Calculated properties

Q: What does r2SCAN+rVV10 give for a loss peak (mostly the Si-H stretch of SiH bonded to Ge and two Si) in the infrared difference spectrum (after less before, reacting groups only, field normal to the surface, 20 cm-1 line width) of the step BH3(g) → BH2* + H* (at two bonded surface atoms (bare Ge and bare Ge)) on otherwise H-passivated (110) surface of Si (1.3 nm² cell) (remark: not checked against measurements; the product may have lower forms)?
A: The IR int. loss (normalized per cell, height-matched single line) is 10 km/mol.

Q: What does r2SCAN+rVV10 give for a loss peak (mostly the O-H stretch of weakly hydrogen-bonded OH bonded to two Al) in the infrared difference spectrum (after less before, reacting groups only, field normal to the surface, 20 cm-1 line width) of the step O-SiMe3* + Al2Me6 → O-Al2Me5* + SiMe4 (earlier: SiMe3(NMe2) binds at O-H and loses NMe2 as HNMe2) on hydroxylated (0001) surface of α-Al2O3 at a bridging OH coverage of 15.3 nm⁻² (1.4 nm² cell) (remark: not checked against measurements; the product may have lower forms)?
A: The IR int. loss (normalized per cell, height-matched single line) is 58 km/mol.

Task: estimate the r2SCAN+rVV10 result for a loss peak (mostly the O-H stretch of OH bonded to Ga) in the infrared difference spectrum (after less before, reacting groups only, field normal to the surface, 20 cm-1 line width) of the step O-H* + O-Si(SiCl3)Cl2* → (O)2Si(SiCl3)Cl* + HCl (earlier: Si2Cl6 binds at O-H and loses Cl as HCl; SiCl3 = trichlorosilyl) on amorphous InGaZnO4 with a surface OH density of 6.9 nm⁻² (1.2 nm² cell) (remark: not checked against measurements; one small patch, and a learned potential made the glass; the product may have lower forms).
Answer: IR int. loss (normalized per cell, height-matched single line) 3.8 km/mol

Task: estimate the r2SCAN+rVV10 result for a loss peak (mostly the O-H stretch of OH bonded to Sn; the lower in wavenumber of 2 such) in the infrared difference spectrum (after less before, reacting groups only, field normal to the surface, 20 cm-1 line width) of the step Sn-O-H* + HfCl4 → Sn-O-HfCl3* + HCl (earlier: SnCl4 binds at O-H and loses Cl as HCl, then H2O replaces the grafted group's Cl with OH, releasing HCl (three times)) on hydroxylated α-cristobalite SiO2(101) (single silanols, 4.9 OH/nm²) (1.6 nm² cell) (remark: not checked against measurements; the product may have lower forms).
Answer: IR int. loss (normalized per cell, height-matched single line) 26 km/mol

Task: estimate the r2SCAN+rVV10 result for a loss peak (mostly the Rh-H stretch of RhH bonded to 9 Rh and Si) in the infrared difference spectrum (after less before, reacting groups only, field normal to the surface, 20 cm-1 line width) of the step SiH2Cl* → SiH2* + Cl* (earlier: SiH2Cl2 dissociates at its bond to Cl) on bare Rh(111) (1.0 nm² cell) (remark: not checked against measurements; the product may have lower forms).
Answer: IR int. loss (normalized per cell, height-matched single line) 3.9 km/mol

Q: What does r2SCAN+rVV10 give for a loss peak (mostly the symmetric C-H stretch of CH3 bonded to Ir) in the infrared difference spectrum (after less before, reacting groups only, field normal to the surface, 20 cm-1 line width) of the step Me* + H* → CH4 (earlier: CH4 dissociates at a bond to H) on pristine Ir(111) slab (1.0 nm² cell) (remark: not checked against measurements; the product may have lower forms)?
A: The IR int. loss (normalized per cell, height-matched single line) is 4.3 km/mol.

Q: What does r2SCAN+rVV10 give for a loss peak (mostly the O-H stretch of hydrogen-bonded OH bonded to two Hf) in the infrared difference spectrum (after less before, reacting groups only, field normal to the surface, 20 cm-1 line width) of the step O-H* + Si(nPr)Cl3 → O-Si(nPr)Cl2* + HCl on hydroxylated m-HfO2(-111) surface (OH coverage: 2.3 nm⁻² terminal, 2.3 nm⁻² bridging) (1.3 nm² cell) (remark: not checked against measurements; the product may have lower forms)?
A: The IR int. loss (normalized per cell, height-matched single line) is 75 km/mol.

Q: What does r2SCAN+rVV10 give for a loss peak (mostly the umbrella of CH3 bonded to Mo and Si) in the infrared difference spectrum (after less before, reacting groups only, field normal to the surface, 20 cm-1 line width) of the step Cl* + SiMe3* → SiMe3Cl (earlier: SiMe3Cl dissociates at its bond to Cl) on bare Mo(110) (1.1 nm² cell) (remark: not checked against measurements; the product may have lower forms)?
A: The IR int. loss (normalized per cell, height-matched single line) is 1.9 km/mol.